Crystal & Symmetry & Method & Result \\
\hline
monoclinic C$_{14}$H$_{20}$Br$_3$IN$_2$ & C2/c & HSE & calculated least direct gap 3.53 eV; calculated band gap with spin-orbit coupling 3.34 eV; calculated least direct gap with spin-orbit coupling 3.35 eV \\
monoclinic NH$_4$WCl$_6$ & C2/c & HSE & calculated least direct gap 1.36 eV \\
CrTaF6 & Fm-3m & r²SCAN+U & calculated least direct gap 0.23 eV; calculated band gap with spin-orbit coupling 0.14 eV \\
orthorhombic SnMgBa$_2$Te$_5$ & Cmc2$_1$ & r²SCAN+rVV10 & calculated least direct gap 0.15 eV; calculated band gap with spin-orbit coupling 0.00 eV \\